{"compound": "low-density amorphous InGaZnO₄ (5.53 g/cm³)", "system": "In atom (bonded to 5 O; 3.85 Å from the defect) at interstitial H (charge +1; as a hydroxyl; nearest metals Zn at 2.6 Å, In at 2.7 Å, In at 2.8 Å, Ga at 3.2 Å and Ga at 3.2 Å)", "method": "r2SCAN", "remark": "not checked against measurements; a learned potential made the glass; includes a lasting rearrangement of the glass; without the cell's charged background, about 0.2 eV higher per unit of positive charge; with the core hole its sign may differ", "In 1s BE shift (initial state only) vs. mean In BE of the defect-free film [eV]": -0.09, "initial-state In 1s core-level binding energy shift relative to the same atom in the defect-free structure [eV]": -0.10}
{"compound": "α-cristobalite SiO₂(101) slab with single (Q3) silanols at a coverage of 4.9 nm⁻²", "system": "Hf atom (in Cl2H3HfN2; bonded to 2 N and 2 Cl, and to 2 O of the surface) of the adsorbed product of the step O-HfCl3* + N2H4 → O-HfCl2(NHNH2)* + HCl (earlier: HfCl4 binds at O-H and loses Cl as HCl), at a coverage of 0.61/nm²", "method": "HSE06 ΔSCF on r²SCAN+rVV10 geometries", "remark": "not checked against measurements; the product may have lower forms; less sure for a transition metal in a compound", "Hf 4f7/2 binding energy shift relative to Hf bonded to 4 Cl in gas-phase HfCl₄ [eV]": -1.63}